Computed values

Task: estimate the LAK result for SnSi3O8 (P-4m2, #115) (remark: doubtful).
Answer: m_h* (harmonic average over directions) 2.318 m_0

Task: estimate the DFT-LDA result for Cs2GeCl5Br (I4mm, #107) (remark: doubtful).
Answer: m_h* (harmonic average over directions) 1.696 m_0

Task: estimate the r2SCAN meta-GGA result for Ga4SrBaTe8 (C222, #21).
Answer: m_h* (harmonic average over directions) 0.570 m_0, G_Hill 14.75 GPa, Hill-averaged Young's modulus 36.79 GPa, ΔH_mix relative to SrGa2Te4 (Cccm) and BaGa2Te4 (Cccm) 1.240 meV atom⁻¹, VRH Poisson's ratio 0.247 and longitudinal wave speed c_L in a polycrystal 2.914 km s⁻¹

Q: What does r2SCAN meta-GGA give for a 2D sheet of cobalt(II) fluorosulfate (CoS2O6F2) (P-3, #147) (2 layers)?
A: The m_h* (harmonic average over directions) is 5.403 m_0 and the largest local magnetic moment (spin contribution) is 2.687 μB.

Task: estimate the N12 result for AlPt2Hf2Sb (I-42d, #122).
Answer: m_h* (harmonic average over directions) 0.782 m_0

Task: estimate the DFT (PBEsol) result for MgCa5TeS5 (Cm, #8).
Answer: m_h* (harmonic average over directions) 0.483 m_0 and ΔH_mix relative to Ca5MgS6 (C2/m) and Ca5MgTe6 (C2/m) 36.16 meV atom⁻¹

Task: estimate the r2SCAN meta-GGA result for In2Ni4TiZr3Sb2 (C2, #5) (remark: doubtful).
Answer: m_h* (harmonic average over directions) 1.096 m_0

Task: estimate the PBEsol+D3 result for a sheet of InGaSe2 (C2/m) (2 layers).
Answer: m_h* (harmonic average over directions) 3.409 m_0

Task: estimate the optPBE-vdW result for PdRb2H2 (I4/mmm, #139).
Answer: m_h* (harmonic average over directions) 2.024 m_0

Task: estimate the r²SCAN+rVV10 result for In2Al2PAsSb2 (Amm2, #38).
Answer: m_h* (harmonic average over directions) 0.145 m_0

Q: What does DFT (PBEsol) give for RbInSeS (P2/m)?
A: The m_h* (harmonic average over directions) is 0.644 m_0 and the ΔH_mix relative to RbInS2 (R-3m) and RbInSe2 (R-3m) is 13.47 meV atom⁻¹.

Task: estimate the DFT (PBEsol) result for Ba2AlGa3Se8 (Pm).
Answer: m_h* (harmonic average over directions) 0.778 m_0, G_Hill 16.43 GPa, Hill-averaged Young's modulus 41.68 GPa, highest zone-center phonon frequency of the computed cell 382.5 cm^-1, ΔH_mix relative to BaGa2Se4 (Cccm) and BaAl2Se4 (Cccm) 0.639 meV atom⁻¹ and VRH Poisson's ratio 0.269

Q: What does r²SCAN+rVV10 give for InNi2TiZrSb (Fdd2, #43)?
A: The m_h* (harmonic average over directions) is 0.854 m_0.

Q: What does MS1 give for BeHgZnTe3 (Imm2)?
A: The m_h* (harmonic average over directions) is 0.191 m_0.

Q: What does r²SCAN+D3(BJ) give for a 2D sheet of GaInSe3 (Cmc2_1, #36) (1 layer)?
A: The m_h* (harmonic average over directions) is 0.540 m_0.

Q: What does r2SCAN meta-GGA give for MgCdY2As2O2 (P-4m2, #115)?
A: The m_h* (harmonic average over directions) is 0.426 m_0.